compound & symmetry & case & functional & remark & electron affinity (EA) [eV] \\
\hline
AgMnSnS4 & Imma, #74 & (001) surface, Ag termination above 2 S, from the bulk band edges & HSE06 & - & 5.3 \\
AgPO$_{3}$ (10$\bar{1}$) surface & No. 14 & terminated by O over Ag, PO$_{2}$, O and P, from the bulk band edges & r2SCAN & - & 4.2 \\
double perovskite Ca$_{2}$MgWO$_{6}$ (010) surface & - & terminated by O over O, from the bulk band edges & r2SCAN & - & 3.5 \\
BaPd$_{2}$Se$_{4}$ (201) surface & No. 11 & terminated by 3 Se over BaPdSe, from the bulk band edges & HSE06 & - & 4.5 \\
Sr$_{2}$Ti$_{6}$O$_{13}$ (100) surface & No. 12 & terminated by Sr over O, from the bulk band edges & r2SCAN+U & - & 2.5 \\
SbAsS$_{3}$ (102) surface & No. 62 & terminated by a half layer of S over Sb, from the bulk band edges & HSE06 & - & 3.9 \\
MgCd$_{2}$ZnTe$_{4}$ (102) surface & No. 82 & terminated by MgCd$_{2}$ZnTe$_{3}$ over Te, from the bulk band edges & HSE06 & - & 3.8 \\
pyrochlore Nd$_{2}$Pt$_{2}$O$_{7}$ (331) surface & - & terminated by 2 O over NdPt (out of NdPt$_{3}$) and 2 O, from the bulk band edges & r2SCAN & 4f levels left out & 3.8 \\